Calculated properties

ZnIn6GeN8 (space group Pm, #6), point defect Ge_In[0] (site 6 of 6), 32-atom cell, from the pure elements / PET-OMat-S+D3(BJ) (machine-learned potential) / defect formation energy: -0.37 eV
Nb5Ge2Sb (space group I4/mcm, #140), point defect H_i[0], 32-atom cell, from the pure elements / LDA (remark: doubtful: it includes the strain energy of another functional's geometry) / defect formation energy: -1.01 eV
GaAlNP (space group P3m1), neutral N vacancy, 36-atom cell, from the pure elements / r2SCAN / defect formation energy: 2.76 eV
La2ZnGa2 (space group C2/m, #12), point defect Ga_i[0], 30-atom cell, from the pure elements / HSE06 (remark: doubtful: it includes the strain energy of another functional's geometry) / defect formation energy: 0.56 eV
K2TaNbO6 (space group Cm, #8), point defect V_O[0] (site 2 of 4), 30-atom cell, from the pure elements / r2SCAN+D3(BJ) (remark: doubtful: it includes the strain energy of another functional's geometry) / defect formation energy: 6.42 eV
ZnIn2TiO6 (space group R3), neutral In vacancy (site 2 of 2), 40-atom cell, from the pure elements / r2SCAN / defect formation energy: 8.29 eV
Sc3In3Al2N8 (space group P3m1), neutral In-on-Al antisite (site 2 of 2), 32-atom cell, from the pure elements / r2SCAN+rVV10 / defect formation energy: 3.17 eV
Co3Pt (space group I4/mmm, #139), point defect V_Co[0] (site 3 of 3), 32-atom cell, Co-rich / MACE-MPA-0 (machine-learned potential) / defect formation energy: 1.49 eV
Ca2ZnSn (space group P4/mmm, #123), point defect Ca_Sn[0], 32-atom cell, from the pure elements / vdW-DF2 (remark: doubtful: it includes the strain energy of another functional's geometry) / defect formation energy: 1.65 eV
ScTaO4 (space group P2/m, #10), point defect V_Ta[0], 24-atom cell, from the pure elements / r2SCAN-L (remark: doubtful: it includes the strain energy of another functional's geometry) / defect formation energy: 13.70 eV
SnSTe (space group Imma), neutral Te vacancy, 36-atom cell, from the pure elements / PET-OMat-S (machine-learned potential) / defect formation energy: 0.48 eV
Ti6Ga2N (space group P4/mmm, #123), point defect B_i[0], 36-atom cell, from the pure elements / PBEsol (remark: doubtful: the cell's symmetry or starting geometry may have kept it from a lower structure) / defect formation energy: 0.55 eV
Sc3Zn2Ga (space group P4/mmm, #123), point defect H_i[0], 24-atom cell, from the pure elements / HSE06 (remark: doubtful: it includes the strain energy of another functional's geometry) / defect formation energy: -0.15 eV
Cd4Hg2S5Se (space group P3m1, #156), point defect H_i[0], 36-atom cell, from the pure elements / PET-OMat-S (machine-learned potential) / defect formation energy: 0.47 eV
Al2Ti2GeO9 (space group C2/m, #12), point defect Li_i[0], 56-atom cell, from the pure elements / MACE-MPA-0 (machine-learned potential) / defect formation energy: -2.47 eV
Ga7P4AsSb2 (space group Cm), neutral Li interstitial, 28-atom cell, from the pure elements / SevenNet-l3i5 (machine-learned potential) / defect formation energy: -0.35 eV
Sr2IrCoSi2 (space group P-4m2), neutral Si vacancy, 24-atom cell, from the pure elements / PET-MAD-S 1.6 (machine-learned potential) / defect formation energy: 3.04 eV
Ga6Al2N7P (space group P3m1, #156), point defect V_Ga[0] (site 4 of 6), 48-atom cell, from the pure elements / r2SCAN (remark: doubtful: a reported test of magnetic order or of stability may not show what is said of it) / defect formation energy: 4.80 eV
CaPt3P (space group I4mm, #107), point defect P_i[0], 25-atom cell, from the pure elements / r2SCAN+SOC (remark: doubtful: it includes the strain energy of another functional's geometry) / defect formation energy: 2.07 eV
Mg3Rh3In (space group R-3m, #166), point defect In_i[0], 28-atom cell, from the pure elements / SCAN+rVV10 (remark: doubtful: it includes the strain energy of another functional's geometry) / defect formation energy: -1.06 eV
Ca2MgZn3 (space group P6_3/mmc, #194), point defect V_Ca[0], 36-atom cell, from the pure elements / HSE06 (remark: doubtful: it includes the strain energy of another functional's geometry) / defect formation energy: 1.30 eV
Ba3Ca (space group P4/mmm, #123), point defect V_Ba[0] (next to 12 Ba and 2 Ca), 32-atom cell, Ca-rich / SG4 (remark: doubtful: it includes the strain energy of another functional's geometry) / defect formation energy: 1.13 eV
LaRhPdSbAs (space group P4/nmm, #129), point defect C_i[0], 30-atom cell, from the pure elements / PBEsol / defect formation energy: 2.99 eV
BaSrPBr (space group R3m, #160), point defect V_Sr[0], 28-atom cell, from the pure elements / PET-OMat-S (machine-learned potential) / defect formation energy: 4.42 eV
PdAl5 (space group I4/mcm, #140), point defect N_i[0], 48-atom cell, Al-rich / SevenNet-0 (machine-learned potential) / defect formation energy: -0.92 eV
In3AlP3As (space group Cm, #8), point defect In_Al[0] (next to 3 As and 1 P), 32-atom cell, from the pure elements / PBEsol (remark: doubtful: it relaxed to a cell whose proportions differ from the given one's by over 8%) / defect formation energy: 0.68 eV
CaCu6As2 (space group P4/mmm, #123), point defect As_i[0], 36-atom cell, from the pure elements / HSE06 (remark: doubtful: it includes the strain energy of another functional's geometry) / defect formation energy: 1.19 eV
Ag14GaSn (space group Amm2), neutral Ag interstitial, 32-atom cell, from the pure elements / PET-OMat-S (machine-learned potential) / defect formation energy: 1.72 eV
KBaCoH6 (space group F-43m, #216), point defect V_K[0], 36-atom cell, from the pure elements / PET-OMat-S (machine-learned potential) / defect formation energy: 1.71 eV
Sc4GaTe2Se (space group P2/m, #10), point defect Ga_Sc[0] (next to 2 Ga, 1 Se and 3 Te), 32-atom cell, from the pure elements / SevenNet-0 (machine-learned potential) / defect formation energy: 1.52 eV
GaAl3PAs3 (space group P3m1, #156), point defect As_Ga[0], 32-atom cell, from the pure elements / r2SCAN / defect formation energy: 2.31 eV
Nb15In (space group Pm-3m, #221), point defect V_Nb[0] (site 2 of 4), 32-atom cell, Nb-rich / SevenNet-0 (machine-learned potential) / defect formation energy: 2.55 eV